With r²SCAN, we obtain for the (110) facet of AgGe2P3 (space group Cmc21, no. 36) a VBM depth below vacuum of 4.7 eV.

Calculations on B6Na2Zn (space group P4/mmm, no. 123) with r²SCAN yield a formation energy of 0.0 eV/atom.

Calculations on Al2Mg3Sb4 (space group C2/c, no. 15) with HSE06 yield a formation energy of -0.3 eV/atom.

Calculations on Cs4Te3S3 (space group P21) with r2SCAN+rVV10 yield a bulk modulus B0 of 16 GPa.

With HSE06, we obtain for Al10As4S9 (space group P63, no. 173) a computed band gap of 3.6 eV.

With r2SCAN+rVV10, we obtain for BaInNaTe2 (space group P3m1, no. 156) a sliding barrier ΔE_slide of 1.96 meV/Å^2 and a sliding energy barrier (higher value if there are two interlayer gaps) of 1.96 meV/Å^2.

With r²SCAN, we obtain for MgPdSn (space group Pnma) a net magnetization of 0.0 μ_B/atom.

Calculations on AlO4W (space group C2/m, no. 12) with r2SCAN+U+rVV10 yield a G of 154 GPa and a modulus of elasticity of 388 GPa.

Calculations on As2Ga2MgS2Te2 (space group P-3m1, no. 164) with r2SCAN+rVV10 yield a net magnetization of 0.0 μ_B/atom.

With r²SCAN, we obtain for S4Zr3 (space group Amm2, no. 38) (without spin polarization) a volume per atom of 20 Å³/atom.

Calculations on Li5Si3 (space group R-3m, no. 166) (spin-orbit: if heavy) with anisotropic Eliashberg theory in r2SCAN yield a superconducting transition temperature from anisotropic Eliashberg theory in r2SCAN, including any correction for spin-orbit coupling of 1.7 K.

With r²SCAN, we obtain for Mg2C (space group P42/mnm) a volume per atom of 15 Å³/atom.

With HSE06+D3, we obtain for Cl2OSb (space group Fddd, no. 70) a computed band gap of 2.2 eV.

Calculations on Fe6Ge6Ta (space group P6/mmm, no. 191) with r²SCAN yield a formation energy of -0.1 eV/atom.

Calculations on AsPZn2 (space group P212121, no. 19) with HSE06 with spin-orbit coupling yield a computed band gap of 1.1 eV.

Calculations on tungsten(IV) selenide (space group C2/m, no. 12) with r2SCAN+rVV10 yield a bulk modulus B0 of 50 GPa. In the lab, WSe2 (P63/mmc) shows a bulk modulus of 72 GPa.